r2SCAN+SOC predicts that double perovskite NaLa2TaO6 ((010)-plane biaxial strain: -2.4%, cell clamped out of plane) has an energy relative to the unstrained cell of 13.56 meV/atom and a mean in-plane stress, positive in tension of -6.993 GPa.
DFT (PBEsol) predicts that Ga2Se2Te (I41md) (+1% uniaxial strain along [001], other dimensions held) has an energy relative to the unstrained cell of 0.346 meV/atom and a uniaxial stress, positive in tension of 0.390 GPa.
r2SCAN meta-GGA gives Ba2BiNbO6 (C2/m, monoclinic) (uniaxial [001] strain of +1.6%, laterally clamped) an energy relative to the unstrained cell of 2.881 meV/atom and a uniaxial stress, positive in tension of 3.607 GPa.
r2SCAN meta-GGA gives CdGaAlSSe3 (P1, triclinic) (-2% biaxial strain parallel to (001)) an energy relative to the unstrained cell of 2.895 meV/atom and a mean in-plane stress, positive in tension of -0.942 GPa.
DFT (PBEsol) gives Mg3HgTe4 (P-43m) (-1.5% uniaxial strain along [001]) an energy relative to the unstrained cell of 0.469 meV/atom and a uniaxial stress, positive in tension of -0.291 GPa.
r2SCAN meta-GGA gives MgZn5S3Se3 (P3m1, trigonal) (+1.2% biaxial strain parallel to (0001)) an energy relative to the unstrained cell of 2.585 meV/atom and a mean in-plane stress, positive in tension of 1.564 GPa.
r2SCAN meta-GGA gives CuNbO3 (C2/m) (-3% biaxial strain in the (100) plane) an energy relative to the unstrained cell of 7.101 meV/atom and a mean in-plane stress, positive in tension of -2.840 GPa.
r2SCAN-L predicts that Zn2CdHgS3Se (Amm2) (+1.5% biaxial strain in the (100) plane) has an energy relative to the unstrained cell of 3.168 meV/atom and a mean in-plane stress, positive in tension of 1.521 GPa.
DFT-LDA gives AcAgOSe (P4/nmm, tetragonal) (+1.5% biaxial strain parallel to (110)) an energy relative to the unstrained cell of 3.363 meV/atom and a mean in-plane stress, positive in tension of 1.864 GPa.
SevenNet-l3i5 (machine-learned potential) predicts that ScInN2 (P-4m2, tetragonal) (uniaxial [001] strain of -1.5%) has an energy relative to the unstrained cell of 0.732 meV/atom and a uniaxial stress, positive in tension of -1.005 GPa.
mBEEF gives Cd3SnSe4 (I-42m) (-1% uniaxial strain along [100]) an energy relative to the unstrained cell of 0.238 meV/atom and a uniaxial stress, positive in tension of -0.172 GPa.
r2SCAN meta-GGA gives HfRuIrAl (F-43m, cubic) (uniaxial [111] strain of -1%) an energy relative to the unstrained cell of 1.642 meV/atom and a uniaxial stress, positive in tension of -3.410 GPa.
GFN1-xTB (tight binding) predicts that BeTe (F-43m) (+1.5% biaxial strain in the (111) plane) has an energy relative to the unstrained cell of 6.180 meV/atom and a mean in-plane stress, positive in tension of 3.016 GPa.
MACE-MPA-0 (machine-learned potential) gives paramontroseite VO2 (Pnma, orthorhombic) (-1% biaxial strain parallel to (001)) an energy relative to the unstrained cell of 1.971 meV/atom and a mean in-plane stress, positive in tension of -2.753 GPa.
GAM predicts that Ca4N2ClI (R-3m, rhombohedral) (-2.4% biaxial strain parallel to (11-20)) has an energy relative to the unstrained cell of 9.504 meV/atom and a mean in-plane stress, positive in tension of -2.845 GPa.
r2SCAN meta-GGA gives MgCd2S3 (Immm, orthorhombic) (+1.5% [010]/[001] shear strain) an energy relative to the unstrained cell of 0.573 meV/atom and a shear stress of 0.627 GPa.
DFT (PBEsol) gives cubic Ca2Ge ((001)-plane biaxial strain: +1.5%, cell clamped out of plane) an energy relative to the unstrained cell of 3.973 meV/atom and a mean in-plane stress, positive in tension of 1.388 GPa.
DFT (PBEsol) gives Lu2PdAg (P4/mmm) (+0.5% uniaxial strain along [110]) an energy relative to the unstrained cell of 0.147 meV/atom and a uniaxial stress, positive in tension of 0.514 GPa.
r2SCAN meta-GGA gives Al3AsSb2 (I-4m2, tetragonal) (-2.4% biaxial strain parallel to (001)) an energy relative to the unstrained cell of 9.966 meV/atom and a mean in-plane stress, positive in tension of -2.513 GPa.
PET-OMat-S (machine-learned potential) gives delta-AuSn (-2.4% biaxial strain parallel to (0001)) an energy relative to the unstrained cell of 9.008 meV/atom and a mean in-plane stress, positive in tension of -2.659 GPa.
DFT (PBEsol) gives In2Al3As3P2 (R3m, rhombohedral) (-0.5% biaxial strain parallel to (0001)) an energy relative to the unstrained cell of 0.563 meV/atom and a mean in-plane stress, positive in tension of -0.761 GPa.
DFT (PBEsol) gives AgGaGeSe4 (I-4, tetragonal) (uniaxial [100] strain of +1.2%) an energy relative to the unstrained cell of 0.361 meV/atom and a uniaxial stress, positive in tension of 0.397 GPa.
SevenNet-0 (machine-learned potential) gives CaCuO2 (P4/mmm, tetragonal) (uniaxial [100] strain of -1%) an energy relative to the unstrained cell of 0.723 meV/atom and a uniaxial stress, positive in tension of -1.947 GPa.
r2SCAN meta-GGA predicts that ZnGa4P4S (R3m, rhombohedral) (+1.5% biaxial strain parallel to (11-20)) has an energy relative to the unstrained cell of 5.188 meV/atom and a mean in-plane stress, positive in tension of 2.698 GPa.